DFT results

[DFT (r2SCAN)] ScAuGe (P63mc): Au quadrupolar coupling magnitude = 64.9 MHz, highest zero-field quadrupole resonance frequency of the Au nuclei = 32.5 MHz
[DFT (r2SCAN)] hexagonal lanthanum iridium gold boride LaIr3AuB (P6/mmm, hexagonal): Au quadrupolar coupling magnitude = 332 MHz, highest zero-field quadrupole resonance frequency of the Au nuclei = 166 MHz, main component Vzz of the EFG tensor at B = -0.31 ×10²¹ V/m², B quadrupolar coupling magnitude = 0.305 MHz, highest zero-field quadrupole resonance frequency of the B nuclei = 0.153 MHz
[r2SCAN+rVV10] monoclinic potassium lithium plutonium selenide K2Li2PuSe4 (C2/m, monoclinic): Li quadrupolar coupling magnitude = 0.026 MHz, highest zero-field quadrupole resonance frequency of the Li nuclei = 0.014 MHz
[DFT (r2SCAN)] hexagonal Ba3YbRuIrO9 (P6_3mc, hexagonal): Ir quadrupolar coupling magnitude = 707 MHz, highest zero-field quadrupole resonance frequency of the Ir nuclei = 355 MHz
[DFT (r2SCAN)] orthorhombic Ca-Co-In compound CaCo2In5 (Immm, orthorhombic): Co quadrupolar coupling magnitude = 30.2 MHz, highest zero-field quadrupole resonance frequency of the Co nuclei = 5.78 MHz
[r2SCAN+rVV10] CsAu3S2 (P-3m1): Au quadrupolar coupling magnitude = 622 MHz, highest zero-field quadrupole resonance frequency of the Au nuclei = 312 MHz
[DFT (r2SCAN)] hexagonal Mg-Ir-Sn compound Mg3IrSn3 (P6_3/mmc, hexagonal): Ir quadrupolar coupling magnitude = 109 MHz, highest zero-field quadrupole resonance frequency of the Ir nuclei = 54.3 MHz
[r2SCAN+rVV10] hexagonal cesium rubidium gold phosphide Cs2Rb3AuP2 (P6_3/mmc, hexagonal): Au quadrupolar coupling magnitude = 829 MHz, highest zero-field quadrupole resonance frequency of the Au nuclei = 415 MHz
[DFT (r2SCAN)] orthorhombic Mg-Ir-Pt compound MgIrPt2 (Cmmm, orthorhombic): Ir quadrupolar coupling magnitude = 224 MHz, highest zero-field quadrupole resonance frequency of the Ir nuclei = 112 MHz, main component Vzz of the EFG tensor at Pt = 10.6 ×10²¹ V/m², asymmetry parameter η of the Pt EFG tensor = 0.59
[DFT (r2SCAN)] tetragonal Sr-Ag-Au-Sn compound Sr2Ag3AuSn4 (P-4m2, tetragonal): Au quadrupolar coupling magnitude = 37.4 MHz, highest zero-field quadrupole resonance frequency of the Au nuclei = 18.7 MHz
[DFT (r2SCAN)] tetragonal Sr-La-Au compound SrLaAu2 (P4/mmm, tetragonal): Au quadrupolar coupling magnitude = 72.4 MHz, highest zero-field quadrupole resonance frequency of the Au nuclei = 36.9 MHz
[DFT (r2SCAN)] monoclinic hafnium cobalt gold phosphide Hf4CoAuP2 (Pm, monoclinic): Au quadrupolar coupling magnitude = 373 MHz, highest zero-field quadrupole resonance frequency of the Au nuclei = 212 MHz
[DFT (r2SCAN)] tetragonal La-Mg-In compound La2MgIn2 (P4/mbm, tetragonal): Mg quadrupolar coupling magnitude = 6.17 MHz, highest zero-field quadrupole resonance frequency of the Mg nuclei = 1.85 MHz
[r2SCAN+rVV10] tetragonal barium calcium iridium silicide BaCaIr2Si2 (P4mm, tetragonal): Ca quadrupolar coupling magnitude = 0.849 MHz, highest zero-field quadrupole resonance frequency of the Ca nuclei = 0.182 MHz, main component Vzz of the EFG tensor at Ir = 10.0 ×10²¹ V/m², asymmetry parameter η of the Ir EFG tensor = 0.32, Ir quadrupolar coupling magnitude = 197 MHz, highest zero-field quadrupole resonance frequency of the Ir nuclei = 100 MHz
[DFT (r2SCAN)] tetragonal Ba-Au-In compound Ba4AuIn2 (I4/mmm, tetragonal): Au quadrupolar coupling magnitude = 75.9 MHz, highest zero-field quadrupole resonance frequency of the Au nuclei = 38.0 MHz
[DFT (r2SCAN)] VNi6Ir (Amm2): Ir quadrupolar coupling magnitude = 149 MHz, highest zero-field quadrupole resonance frequency of the Ir nuclei = 79.6 MHz
[DFT (r2SCAN)] tetragonal Ba-La compound BaLa2 (I4/mmm, tetragonal): La quadrupolar coupling magnitude = 11.5 MHz, highest zero-field quadrupole resonance frequency of the La nuclei = 2.34 MHz
[r2SCAN+rVV10] tetragonal strontium iridium nitride Sr2IrN (P4/mmm, tetragonal): Ir quadrupolar coupling magnitude = 1121 MHz, highest zero-field quadrupole resonance frequency of the Ir nuclei = 560 MHz
[DFT (r2SCAN)] tetragonal Ca-Hf-Pt compound CaHf2Pt2 (I4/mmm, tetragonal): Hf quadrupolar coupling magnitude = 1672 MHz, highest zero-field quadrupole resonance frequency of the Hf nuclei = 358 MHz, main component Vzz of the EFG tensor at Pt = -19.8 ×10²¹ V/m², asymmetry parameter η of the Pt EFG tensor = 0.00
[DFT (r2SCAN)] Nb2Ru5Ir (Pbam): Ir quadrupolar coupling magnitude = 87.1 MHz, highest zero-field quadrupole resonance frequency of the Ir nuclei = 44.3 MHz
[DFT (r2SCAN)] monoclinic Ba-Ir-Sn compound BaIrSn (P2_1/c, monoclinic): Ir quadrupolar coupling magnitude = 592 MHz, highest zero-field quadrupole resonance frequency of the Ir nuclei = 307 MHz
[DFT (r2SCAN)] Ti3Ni2Ir (Cmmm): Ir quadrupolar coupling magnitude = 222 MHz, highest zero-field quadrupole resonance frequency of the Ir nuclei = 120 MHz
[DFT (r2SCAN)] orthorhombic Ca-Mg-Ir compound CaMg4Ir (Pmma, orthorhombic): Ir quadrupolar coupling magnitude = 149 MHz, highest zero-field quadrupole resonance frequency of the Ir nuclei = 74.7 MHz
[DFT (r2SCAN)] tetragonal Hf2Pd2Au2InAl (P-4m2, tetragonal): Au quadrupolar coupling magnitude = 56.9 MHz, highest zero-field quadrupole resonance frequency of the Au nuclei = 29.6 MHz
[DFT (r2SCAN)] rhombohedral Sc-Ir-Ga compound ScIr2Ga4 (R-3m, rhombohedral): Ir quadrupolar coupling magnitude = 204 MHz, highest zero-field quadrupole resonance frequency of the Ir nuclei = 102 MHz
[DFT (r2SCAN)] Mg2Ir2B (Cmmm): Ir quadrupolar coupling magnitude = 441 MHz, highest zero-field quadrupole resonance frequency of the Ir nuclei = 242 MHz
[DFT (r2SCAN)] tetragonal ytterbium ruthenium iridium silicide YbRuIrSi2 (I-4m2, tetragonal): Ir quadrupolar coupling magnitude = 280 MHz, highest zero-field quadrupole resonance frequency of the Ir nuclei = 140 MHz
[DFT (r2SCAN)] CaIrZn (C2/m): Ir quadrupolar coupling magnitude = 66.3 MHz, highest zero-field quadrupole resonance frequency of the Ir nuclei = 36.9 MHz
[r2SCAN+rVV10] monoclinic rubidium gold uranium telluride Rb2Au2UTe4 (C2/m, monoclinic): Au quadrupolar coupling magnitude = 520 MHz, highest zero-field quadrupole resonance frequency of the Au nuclei = 264 MHz
[DFT (r2SCAN)] hexagonal Zr-Ir-Cu-Al compound Zr3IrCu2Al3 (P-62m, hexagonal): Ir quadrupolar coupling magnitude = 267 MHz, highest zero-field quadrupole resonance frequency of the Ir nuclei = 133 MHz
[DFT (r2SCAN)] trigonal lanthanum iridium fluoride LaIrF6 (P-31c, trigonal): Ir quadrupolar coupling magnitude = 36.7 MHz, highest zero-field quadrupole resonance frequency of the Ir nuclei = 18.3 MHz
[r2SCAN+rVV10] monoclinic indium iridium chloride InIrCl6 (C2, monoclinic): Ir quadrupolar coupling magnitude = 20.4 MHz, highest zero-field quadrupole resonance frequency of the Ir nuclei = 10.3 MHz